First-principles data

an interstitial H2 molecule in amorphous In-Ga-Zn oxide (In:Ga:Zn = 5:1:6), mean over sites beside voids, Fermi level at the conduction band minimum, against H2 gas by DFT-HSE06 (remark: a learned potential made the glass; not checked against measurements) → E_f(intact H2, q = 0) 0.27 eV